r2SCAN gives the zirconium oxide Zr5O2 in C2/c a ΔH_f of -1.7 eV/atom.

r2SCAN gives the silver sulfide AgS2 in C2/m a r2SCAN E_g w/o SOC of 0.13 eV.

r2SCAN+rVV10 gives LaSiTe3 in P21/c a stiffness coefficient c44 of 27.5 GPa, a stiffness coefficient c55 of 22.7 GPa, a stiffness coefficient c66 of 23.1 GPa, a stiffness coefficient c15 of -1.9 GPa, a stiffness coefficient c25 of 2.2 GPa and a stiffness coefficient c35 of 1.8 GPa.

r2SCAN predicts that the tantalum cobalt arsenide Ta4CoAs in P4/mcc has a Re(ε) at 633 nm of 7.8 and an imaginary part of the dielectric constant at a wavelength of 633 nm of 29.